## the gas-phase dissociative electron attachment e⁻ + TaHF4 → TaHF3 + F⁻
PBE0-D3(BJ)//ωB97X-D3(BJ) results
remark: not checked against measurements
thermochemical threshold energy at 0 K: 2.72 eV